Calculated properties

added oxygen atom in amorphous ZrB$_2$, single model, transition state limiting the easiest long-range path, neighbours B (1.49 Å), Zr (2.08 Å), Zr (2.11 Å), Zr (2.15 Å), ZPE not included
functional: PBEsol on rescaled r2SCAN geometries
remark: not checked against measurements; a most stable site has a host atom moved to another place, and a lower one may have been missed; for H in metallic glasses such barriers are mostly above the measured ones; a learned potential made the glass
activation energy of diffusion: 2.55 eV